Computed values

[r2SCAN] HfTiFe4 (space group P-3m1) (remark: doubtful): c13 = 79.73 GPa, c33 = 282.9 GPa, c44 = 75.33 GPa, largest single-site spin moment (m_max) = 2.593 Bohr magnetons, Hill-averaged Poisson ratio = 0.251, longitudinal sound speed in the polycrystalline material = 5.470 km/s
[PET-OMat-S (machine-learned potential)] Fe5Al6 (space group Immm), +1% biaxial strain in the (010) plane: average volume per atom = 13.0 Å³ per atom
[r2SCAN] UAuGa (space group P6₃/mmc, no. 194): formation energy per atom = -0.46 eV per atom
[rev-vdW-DF2] CsLuCl₂Br₂ (space group R3m, no. 160): harmonic mean of the directional hole effective masses = 2.135 m_e
[HSE06+D3(BJ)] C₁₄H₁₄Cl₂N₂OZn (space group P1̄, no. 2) (remark: doubtful: the cell isn't fully relaxed): average electron effective mass = 4.62 m_e
[PBEsol] HfV₂Ta₆C₆ (space group Immm, no. 71), (010)-plane biaxial strain: -1.2%: energy relative to the unstrained structure = 5.627 meV atom⁻¹, mean biaxial stress (tension positive) = -6.171 GPa
[r2SCAN] Pb₂Cd₂S₃Se (space group R3m, no. 160), at the lattice parameters of Pb₂Zn₂S₃Se: harmonic mean of the directional hole effective masses = 0.430 m_e
[AM05] YSbCu₂Te₄ (space group P2/m, no. 10): formation energy per atom = -0.43 eV per atom
[optB88-vdW] MgLaYAl (space group P4/nmm, no. 129) (remark: doubtful: it includes the strain energy of another functional's geometry): energy per atom referenced to the F4̄3m atomic arrangement = 15.10 meV atom⁻¹
[LDA] WMo₂SiN₂ (space group P4mm, no. 99) (remark: doubtful: it includes the strain energy of another functional's geometry): formation energy per atom = -0.53 eV per atom
[r2SCAN] Ti₄CoGa₃ (space group P4/mmm, no. 123): c33 = 207.7 GPa, c44 = 58.82 GPa, Hill-averaged Poisson ratio = 0.307, longitudinal sound speed in the polycrystalline material = 5.836 km/s, aggregate shear-wave velocity VS = 3.082 km/s, Debye temperature (elastic) = 418.0 K
[r2SCAN] TiSiO₄ (space group Cmmm, no. 65): compression modulus = 269 GPa
[TM] SrCoCdGa₂ (space group P4/mmm, no. 123): near-Fermi-level density of states (DOS, window half-width ≈ 0.2 eV) = 0.718 states/eV per atom
[HSE06] FePd₅ (space group P4/mmm, no. 123): magnetization M = 0.84 μB/atom
[PBEsol] MnRh₂S₄ (space group Fd3̄m, no. 227): calculated smallest direct gap = 0.550 eV
[LDA] Pb2HfNbO6 (space group Fm-3m): min. optical phonon freq. at Γ (imag. as negative) = -88.63 1/cm
[LDA] AsAlNSb (space group P3m1, no. 156) (remark: doubtful): mean carrier speed at the Fermi energy = 5.494 10⁵ m/s
[mBEEF] Mg₂HgZnTe₄ (space group P3m1, no. 156): E_onset (α = 10 μm⁻¹) = 2.474 eV, 589 nm reflectivity = 24.01 %, index of refraction n for 589 nm light = 2.893, absorption index k at 589 nm = 0.273, index of refraction n for 193 nm light = 1.677, absorption index k at 193 nm = 2.255
[MACE-MPA-0 (machine-learned potential)] Ag₄CuAl₅ (space group P4/mmm, no. 123): average volume per atom = 16.0 Å³ per atom
[evGW0@r²SCAN] BaYLiTe₃ (space group P2₁/m, no. 11): calculated smallest direct gap = 1.995 eV
[HSE06] ramsdellite TiO₂, under uniaxial strain of +1.2% in the [001] direction: calculated smallest direct gap = 4.276 eV, energy relative to the unstrained structure = 0.407 meV atom⁻¹, applied uniaxial stress (σ > 0 for tension) = 0.954 GPa; vs lab value: unstrained TiO2 (anatase, I41/amd): smallest direct gap = 3.5 eV
[HSE06] MgCu₂SiSSe₃ (space group Cm, no. 8), (001)-plane biaxial strain: -0.8%: a-axis length = 7.877 Å, length of lattice vector b = 7.907 Å, length of lattice vector c = 6.697 Å, ρ = 4.386 g/cc, average distance from each atom to its closest neighbor = 2.279 Å, min. Cu–1NN distance = 2.302 Å
[PBEsol+SOC] PdNi₂ (space group C2/m, no. 12): magnetization M = 0.56 μB/atom
[PET-OMAD-S (machine-learned potential)] CaGe₂S₃ (space group I4/mmm, no. 139): formation energy per atom = -0.90 eV per atom